{"compound": "B1 yttrium mononitride", "system": "+1.6% uniaxial strain along [110]", "expt.": "unstrained YN (Fm-3m): band gap = 1.5 eV", "method": "PBE", "theoretical Eg [eV]": 0.18}